Si-doped wurtzite Al₀.₆₇Sc₀.₃₃N with Si on 12.5% of cation sites and charge-compensating vacancies on 4.17% of cation sites, zero external stress, random alloy modelled by one Al₂₄Sc₁₆Si₆N₄₈ SQS / LDA / c-axis longitudinal acoustic velocity with piezoelectric stiffening: 8.57 km s⁻¹